Computed values

Within r2SCAN+rVV10, Ta,N-codoped t-Hf$_{0.5}$Zr$_{0.5}$O$_{2}$ (P42/nmc) with 3.12% Ta on the cation sublattice and 1.56% N on the anion sublattice (stress-free, one quasi-random Zr16Hf15TaO63N cell) (remark: not checked against measurements) is found to have a bulk modulus (Voigt–Reuss–Hill average) of 189 GPa and a Hill-averaged shear modulus of 66 GPa.
Within r2SCAN+rVV10, polar o-Hf$_{0.5}$Zr$_{0.5}$O$_{2}$ co-doped on the cation sublattice with Y (6.25%) and Ta (6.25%) (stress-free, one quasi-random Hf14Zr14Y2Ta2O64 cell) (remark: not checked against measurements) is found to have a bulk modulus (Voigt–Reuss–Hill average) of 215 GPa and a Hill-averaged shear modulus of 112 GPa.
Within r2SCAN+rVV10, tetragonal (P42/nmc) ZrO2 with Cd on 6.25% of the cation sites and compensating vacancies on 3.12% of the O sites (stress-free, one quasi-random Zr30Cd2O62 cell) (remark: not checked against measurements) is found to have a bulk modulus (Voigt–Reuss–Hill average) of 183 GPa and a Hill-averaged shear modulus of 56 GPa.
Within DFT-LDA, polar o-ZrO$_{2}$ co-doped on the cation sublattice with In (12.5%) and Ta (12.5%) (stress-free, one quasi-random Zr24In4Ta4O64 cell) (remark: not checked against measurements) is found to have a bulk modulus (Voigt–Reuss–Hill average) of 209 GPa and a Hill-averaged shear modulus of 103 GPa.